Crystal; Space group; System; Theory; Bond length r(H–S) in the defect centre [Å]
2H-tungsten disulfide; P6_3/mmc; hydrogen-vacancy pair (H_i–V_W), 2H structure with measured lattice constants, Cs-symmetric defect in charge state -2; HSE; 1.350